1. HfTiSb (P4/nmm): r2SCAN meta-GGA c-axis resistivity–mean free path product 31.48 10⁻¹⁶ Ω m²
2. ZrTaAlC (P-6m2): HSEsol calculated VBM–CBM gap 0.00 eV
3. Na<sub>2</sub>HgSiS<sub>4</sub> (I-42m): DFT (PBEsol) electron effective mass 0.24 m0
4. PtAg<sub>3</sub> (Pm-3m), (111)-plane biaxial strain: +1%: DFT (PBEsol) min. optical phonon freq. at Γ (imag. as negative) 113.6 cm⁻¹